Calculated properties

The reaction SiMe3(NHSiMe3) → hmds* + H* (by N-H scission, opening one of the surface's Si-O bonds; SiMe3(NHSiMe3) = hexamethyldisilazane) on methylated a-SiO2 slab modeling SiOCH, bearing 2.8 Si-CH3 groups and 1.4 OH groups per nm² (1.45 nm² surface unit cell) was studied in ωB97M-V//r2SCAN+rVV10 (remark: not checked against measurements; one patch of a glass that a learned potential made; the slab may have a lower form), where its reaction energy with the products still adsorbed, referenced to the separated reactants equals 0.91 eV.
the gas-phase dissociative ionization e⁻ + Cu(acac)(PF3) → Cu(acac) + PF3⁺ + 2 e⁻ (acac: acetylacetonato) was studied in PBE0-D3(BJ)//ωB97X-D3(BJ) (remark: not checked against measurements), where its thermodynamic threshold energy at 0 K equals 12.66 eV.
AlN (P6_3mc) (WZ phase, relaxed [2-1-10] tensile test, constant P = −2 GPa, σ and ε referenced to the hydrostatic state) was studied in r²SCAN, where its transverse strain along [0001] at 15% tensile strain equals -4.0 %, its transverse strain along [0001] at 17.5% tensile strain equals -5.6 %, its transverse strain along [0001] at 18.2% tensile strain equals -6.3 % and its transverse strain along [0001] at 18.8% tensile strain equals -7.5 %.
Within transition-state theory with Eckart tunneling on PBE0-D3(BJ)//ωB97X-D3(BJ), the gas-phase reaction between MoOCl3 and NH3 yielding the addition product Mo(NH2)(OH)Cl3 (remark: not checked against measurements; may be far slower at low pressure; the pair may be trapped as a complex) is found to have a log10 k_HPL at 100 °C (k in cm³/molecule/s) of -26.5, a log10 k_HPL at 200 °C (k in cm³/molecule/s) of -24.1, a log10 k_HPL at 300 °C (k in cm³/molecule/s) of -22.3 and a log10 k_HPL at 400 °C (k in cm³/molecule/s) of -21.1.